## LaPdAsO [P4/nmm]
r²SCAN results
nearest-neighbour bond length d(La–O): 2.41 Å
nearest-neighbour bond length d(Pd–As): 2.49 Å

## CaAu$_2$In$_2$ [Pnma]
r²SCAN results
bare plasma frequency ω$_{pl}$: 3.87 eV
Fermi velocity v$_F$ (rms): 6.13 ×10⁵ m/s
resistivity–mean free path product (ρλ): 21.5 ×10⁻¹⁶ Ω m²
smallest intraband plasma frequency: 3.36 eV
highest plasma frequency ω$_p$ in any direction: 4.71 eV
figure of merit ρλ along the optimal transport axis: 14.8 ×10⁻¹⁶ Ω m²

## NdMgSn [I4/mmm]
r²SCAN results
density of electronic states at ε$_F$: 0.39 per eV per atom

## LaFeCo$_2$ [R$\bar{3}$m]
r²SCAN results
La 5d orbital occupancy per atom: 2.3
occupied La 5d band centre relative to E$_F$: -2.01 eV
La 4f orbital occupancy per atom: 0.2
occupied La 4f band centre relative to E$_F$: -1.50 eV
Fe 3d orbital occupancy per atom: 6.7
occupied Fe 3d band centre relative to E$_F$: -2.26 eV

## C16H13Br4N [P-1]
r2SCAN+rVV10 results
DOS effective mass m$_d$* of the conduction band: 6.2 mₑ
conduction band effective density of states N$_c$ at room temperature: 3.8e+20 per cm³
energy separation between the two lowest conduction bands: 0.22 eV
hole effective mass: 8.4 mₑ
hole DOS effective mass: 8.3 mₑ
effective density of states in the valence band at room temperature: 6e+20 per cm³

## Co$_4$Rh$_3$Ir$_2$ [C2/m]
r²SCAN results
density of electronic states at ε$_F$: 0.78 per eV per atom

## MnRu$_5$ [P$\bar{6}$2m]
r²SCAN results
V$_{zz}$ at the Mn nucleus: 0.78 ×10²¹ V/m²
asymmetry parameter η of the Mn EFG tensor: 0.91
magnitude of the Mn quadrupole coupling constant: 6.24 MHz
highest ν$_{NQR}$(Mn): 1.68 MHz

## K$_4$Pa$_3$NpO$_{12}$ [Im$\bar{3}$m]
r²SCAN results
magnitude of m$_s$(Np) with SOC: 1.71 μ_B

## ZrPd$_2$Cu [Pmmn]
r²SCAN results
C$_{abs}$/V of a small sphere in water (400–700 nm): 11 μm²/μm³
C$_{abs}$/V of a small sphere in water (700–1350 nm): 6.4 μm²/μm³

## Y$_5$Mg$_4$Ga [P4/mmm]
r²SCAN results
real part of the dielectric constant at a wavelength of 633 nm: -1.8
ε$_2$ at 633 nm: 17

## FrLuSe$_2$ [R$\bar{3}$m]
r2SCAN+rVV10 results
average volume of francium atoms by Bader partitioning: 38.9 Å^3
average volume of lutetium atoms by Bader partitioning: 14.9 Å^3
average volume of selenium atoms by Bader partitioning: 35.9 Å^3

## HfNb$_3$O$_6$ [R$\bar{3}$]
r²SCAN results
slope of E$_g$ versus pressure: -9.6 meV/GPa
calculated bandgap volume deformation potential α$_V$: 1.46 eV
bulk modulus of elasticity: 152 GPa